Computed values

Compound	Symmetry	Case	Theory	Remark	Result
NiSi$_{2}$	Fm$\bar{3}$m, No. 225	copper atom occupying a silicon lattice site ($\mathrm{Cu_{Si}}$)	RPBE on r²SCAN geometries	not checked against measurements	solution energy of Cu relative to bulk Cu and bulk Si -0.29 eV
α-Ga$_{2}$O$_{3}$ (R-3c) doped with Si on 1.56% of the Ga sites (6.5×10²⁰ cm⁻³)	-	periodic dopants in charge state q = 0, undoped lattice parameters from r2SCAN, w/o SOC	LAK on r²SCAN geometries	not checked against measurements	ratio of doped to pristine band group velocity at the Fermi level, with supercell folding corrected for 1; spectral weight of the unfolded band at the Fermi surface 99 %; silicon admixture in the band at the Fermi energy 0.5 %; projection of the pristine host band onto the atom the dopant replaces, at the Fermi surface 0.9 %